Calculated properties

- 3C-SiC (F-43m), temperature: 300, carriers: electrons, doping: 19: r2SCAN's bands with HSE06's correction to the gap (without spin-orbit coupling) computed band gap of the band structure used 2.22 eV